First-principles data

formula & space group & system & theory & remark & surface energy [J/m²] \\
\hline
Nb6VGe(1 0 0) slab & Pm-3, cubic & - & DFT (r2SCAN) & - & 2.31 \\
MnScZrS4(1 1 0) slab & Imma, orthorhombic & - & DFT (r2SCAN) & - & 0.63 \\
KCuWS4(3 1 0) slab & I-4, tetragonal & - & DFT (r2SCAN) & may be polar & 0.20 \\
Y2Fe3Ru & R-3m & (01-12) surface & DFT (r2SCAN) & - & 1.67 \\
ordered Ba0.75Sr0.25LaV2O6(1 1 2) slab & P4/mmm, tetragonal & - & DFT (r2SCAN) & may be polar & 1.23 \\
Mg3VCoNi(1 1 1) slab & F-43m, cubic & - & DFT (r2SCAN) & - & 1.36 \\
CsCl-type VMn(1 1 1) slab & - & - & DFT (r2SCAN) & - & 2.60 \\
Ru2B3 & P63/mmc & (10-11) surface & DFT (r2SCAN) & - & 2.93 \\
Ca2Tc3O8(4 2 -1) slab & C2/m, monoclinic & - & DFT (r2SCAN) & - & 1.24 \\
ClF5(2 1 0) slab & Pnma, orthorhombic & - & DFT (r2SCAN) & - & 0.02 \\
SrHoCuFeO5 & P4mm & (100) surface & r²SCAN+U & - & 1.34 \\
Ni5SiB2(1 0 5) slab & I4/mcm, tetragonal & no spin & DFT (r2SCAN) & - & 2.24 \\
AuI(0 0 1) slab & P42/ncm, tetragonal & - & DFT (r2SCAN) & - & 0.04 \\
Sr2NiSi(0001) slab & R3m, rhombohedral & - & r²SCAN+rVV10 & - & 0.41 \\
Mn7Pd9(1 1 1) slab & I4/mmm, tetragonal & - & DFT (r2SCAN) & - & 1.62 \\
NdCu3Fe4O12(2 1 1) slab & Im-3, cubic & - & r²SCAN+U & may be polar & 1.50 \\